Formula  Space group  System  Functional  Work function [eV]
(11-24) hexagonal BaZnGe surface  P6₃/mmc  -  r²SCAN  3.0
Ca5Cr3O13  P63/m  (11-22) surface  r²SCAN  4.0
(1 0 1) trigonal NbFe₂C₂ surface  P-3m1  -  r²SCAN  4.1
FePt2Cu  I4/mmm  (110) surface  r²SCAN  4.6
(11-20) rhombohedral CuNiO₃ surface  R-3  -  r²SCAN  6.4
(2 1 0) orthorhombic Au₂Ga₃Al surface  C222₁  -  r²SCAN  4.6
YAlB4  P6/mmm  (0001) surface  r²SCAN  3.4
(3 1 0) cubic Ca₂MnAl₃ surface  P4₃32  -  r²SCAN  3.3